Computed values

compound; symmetry; system; method; remark; ΔE_sub [eV]
hexagonal tungsten mononitride; #194; Mn substitutional on W (MnW) (site 1 of 2), 1-in-16 replacement; PBEsol; doubtful; -0.24
cubic ReO3; Pm-3m; F substituting for O, 1 in 24; SevenNet-l3i5 (machine-learned potential); -; -0.90
orthorhombic V3GeN; #63; O substitutional on N (O_N), 1-in-6 replacement; PBEsol; -; -0.67
alpha-lithium aluminate; -; Pb substitutional on Al (PbAl), biaxial ε∥ = +1% in (0001) ({111} in cubic indices), 1/13 substitution; vdW-DF-C09; doubtful: it includes the strain energy of another functional's geometry; 9.56
tetragonal Ti2NbN3; #139; Sn substitutional on Nb (SnNb), 1-in-5 replacement; SevenNet-l3i5 (machine-learned potential); -; 4.78
monoclinic Nb6AsP5; #8; Ti substitutional on Nb (TiNb) (site 4 of 6), 1-in-18 replacement; LDA; doubtful: it includes the strain energy of another functional's geometry; -0.25
beta-indium monoselenide; #194; P substitutional on Se (PSe), 1-in-16 replacement; r2SCAN+D4; doubtful: it includes the strain energy of another functional's geometry; 1.85
trigonal ordered Hg0.5Zn0.5Se; #156; Cd substitutional on Zn (CdZn) (site 2 of 2), 1-in-8 replacement; PET-MAD-S 1.6 (machine-learned potential); -; 0.12